Calculated properties

| formula | case | functional | largest spin moment on one atom [μB] |
|---|---|---|---|
| K₂NiO₂ | (110)-oriented film, thickness t ≈ 11 Å | hybrid DFT (HSE06) | 1.460 |